* orthorhombic HZO (Cmmm), W incorporated on the Hf sublattice: r2SCAN meta-GGA nearest-neighbor W-O distance (charge state 0) 2.03 Å, Δr(W) from the lattice site, q = 0 0.00 Å, nearest-neighbor W-O distance (charge state -1) 2.10 Å, Δr(W) from the lattice site, q = -1 0.00 Å
* ZrO2 (P42/nmc), interstitial W: DD-RSH-CAM (remark: this charge state isn't settled) nearest-neighbor W-O distance (charge state +6) 1.84 Å, nearest-neighbor W-O distance (charge state +5) 1.94 Å, nearest-neighbor W-O distance (charge state +4) 2.09 Å, nearest-neighbor W-O distance (charge state +2) 2.10 Å
* anatase titania, W in an interstitial position: DD-RSH-CAM (remark: this charge state isn't settled) nearest-neighbor W-O distance (charge state +6) 1.76 Å, nearest-neighbor W-O distance (charge state +4) 1.90 Å, nearest-neighbor W-O distance (charge state +3) 1.91 Å, nearest-neighbor W-O distance (charge state +2) 1.94 Å
* tetragonal hafnia, W in an interstitial position: HSE06 hybrid DFT (remark: this charge state isn't settled) nearest-neighbor W-O distance (charge state +6) 1.86 Å, nearest-neighbor W-O distance (charge state +4) 2.07 Å, nearest-neighbor W-O distance (charge state +2) 2.12 Å
* rutile germania, W in an interstitial position: HSE06 hybrid DFT (remark: the guest may have taken a host atom's site; this charge state isn't settled) nearest-neighbor W-O distance (charge state +6) 1.78 Å, nearest-neighbor W-O distance (charge state +5) 1.84 Å
* sapphire (aluminum oxide), W in an interstitial position: r2SCAN meta-GGA nearest-neighbor W-O distance (charge state +6) 1.79 Å, nearest-neighbor W-O distance (charge state +2) 2.08 Å, nearest-neighbor W-O distance (charge state +1) 2.13 Å, nearest-neighbor W-O distance (charge state 0) 2.19 Å, nearest-neighbor W-O distance (charge state -2) 2.18 Å
* tetragonal BTO (P4mm), W incorporated on the Ba sublattice: HSE06 hybrid DFT (remark: the perfect host is probably unstable at 0 K; this charge state isn't settled) nearest-neighbor W-O distance (charge state +4) 1.82 Å, Δr(W) from the lattice site, q = +4 1.03 Å, nearest-neighbor W-O distance (charge state +3) 1.79 Å, Δr(W) from the lattice site, q = +3 1.06 Å, nearest-neighbor W-O distance (charge state +2) 1.97 Å, Δr(W) from the lattice site, q = +2 1.01 Å
* ferroelectric lithium tantalate (R3c), W incorporated on the Li sublattice: HSE06 hybrid DFT nearest-neighbor W-O distance (charge state +2) 2.09 Å, Δr(W) from the lattice site, q = +2 0.23 Å, nearest-neighbor W-O distance (charge state +1) 2.11 Å, Δr(W) from the lattice site, q = +1 0.42 Å, nearest-neighbor W-O distance (charge state -1) 2.15 Å, Δr(W) from the lattice site, q = -1 0.47 Å
* ferroelectric LN (R3c), W in an interstitial position: DD-RSH-CAM nearest-neighbor W-O distance (charge state +1) 2.03 Å, nearest-neighbor W-O distance (charge state 0) 2.09 Å
* ZnInGaO4 (R3m), interstitial W: HSE06 hybrid DFT (remark: the guest may have taken a host atom's site; this charge state isn't settled) nearest-neighbor W-O distance (charge state +6) 1.79 Å, nearest-neighbor W-O distance (charge state +5) 1.80 Å, nearest-neighbor W-O distance (charge state +4) 1.84 Å
* rhombohedral PZT 50/50 (R3m), W incorporated on the Pb sublattice, 3a site, CN = 9 (O), d_avg = 2.77 Å: r2SCAN meta-GGA nearest-neighbor W-O distance (charge state +4) 1.71 Å, Δr(W) from the lattice site, q = +4 1.03 Å, nearest-neighbor W-O distance (charge state +3) 1.77 Å, Δr(W) from the lattice site, q = +3 0.99 Å, nearest-neighbor W-O distance (charge state +2) 1.99 Å, Δr(W) from the lattice site, q = +2 0.82 Å